First-principles data

Al<sub>3</sub>Ca<sub>3</sub>N<sub>5</sub> in No. 2
functional: G0W0@HSE06
lowest direct QP gap from one-shot GW starting from HSE06: 4.64 eV
minimum direct gap minus fundamental gap (G0W0 on HSE06): 0.12 eV